diruthenium trioxide (Immm) by DFT (PBEsol) (remark: without LO-TO splitting) → top optical phonon 559 cm⁻¹
CsKTe (R-3m) by MACE-MPA-0 (machine-learned potential) (remark: without LO-TO splitting) → top optical phonon 107 cm⁻¹